Simulation summary

[r2SCAN+rVV10] Al6 Mo1 Ti1 in P4/mmm: work of adhesion to MgO(001) by r2SCAN+rVV10 = 0.74 J/m², wetting ratio with MgO(001) by r2SCAN+rVV10 = 0.19
[r2SCAN+rVV10] MoSi2-type FeAl2: work of adhesion to MgO(001) by r2SCAN+rVV10 = 2.03 J/m², energy of the interface with MgO(001) by r2SCAN+rVV10 = 1.03 J/m², wetting ratio with MgO(001) by r2SCAN+rVV10 = 0.56
[r2SCAN+rVV10] ZrGe2 in Cmcm: work of adhesion to MgO(001) by r2SCAN+rVV10 = 0.68 J/m², energy of the interface with MgO(001) by r2SCAN+rVV10 = 2.08 J/m², wetting ratio with MgO(001) by r2SCAN+rVV10 = 0.23
[r2SCAN+rVV10] La2GeAs in Cmcm: work of adhesion to MgO(001) by r2SCAN+rVV10 = 0.63 J/m²
[r2SCAN+rVV10] Hf1 Se4 Ta1 in C2/m: work of adhesion to MgO(001) by r2SCAN+rVV10 = 0.40 J/m², energy of the interface with MgO(001) by r2SCAN+rVV10 = 1.05 J/m²
[r2SCAN+rVV10] ScZr3Sb2 in I4mm: work of adhesion to MgO(001) by r2SCAN+rVV10 = 0.96 J/m², wetting ratio with MgO(001) by r2SCAN+rVV10 = 0.37
[r2SCAN+rVV10] CrB-type VB, partner: MgO(001), face: (0 1 0): work of adhesion to MgO(001) by r2SCAN+rVV10 = 2.86 J/m², wetting ratio with MgO(001) by r2SCAN+rVV10 = 0.33, energy of the interface with MgO(001) by r2SCAN+rVV10 = 2.80 J/m²
[r2SCAN+rVV10] ThGe2 in Cmcm: work of adhesion to MgO(001) by r2SCAN+rVV10 = 0.66 J/m², energy of the interface with MgO(001) by r2SCAN+rVV10 = 1.82 J/m², wetting ratio with MgO(001) by r2SCAN+rVV10 = 0.27
[r2SCAN+rVV10] La3AlGe in Fmmm, partner: MgO(001), face: (1 1 5): work of adhesion to MgO(001) by r2SCAN+rVV10 = 0.60 J/m², wetting ratio with MgO(001) by r2SCAN+rVV10 = 0.28, energy of the interface with MgO(001) by r2SCAN+rVV10 = 1.73 J/m²
[r2SCAN+rVV10] C49 ZrSi2: work of adhesion to MgO(001) by r2SCAN+rVV10 = 0.67 J/m², energy of the interface with MgO(001) by r2SCAN+rVV10 = 2.27 J/m², wetting ratio with MgO(001) by r2SCAN+rVV10 = 0.20
[r2SCAN+rVV10] Al1 Cu2 Ti1 in Fm-3m: work of adhesion to MgO(001) by r2SCAN+rVV10 = 1.54 J/m², wetting ratio with MgO(001) by r2SCAN+rVV10 = 0.32
[r2SCAN+rVV10] La1 Si1 in Cmcm: work of adhesion to MgO(001) by r2SCAN+rVV10 = 0.47 J/m², energy of the interface with MgO(001) by r2SCAN+rVV10 = 1.85 J/m², wetting ratio with MgO(001) by r2SCAN+rVV10 = 0.22
[r2SCAN+rVV10] graphite (C) in P63/mmc: work of adhesion to MgO(001) by r2SCAN+rVV10 = 0.36 J/m², energy of the interface with MgO(001) by r2SCAN+rVV10 = 1.11 J/m²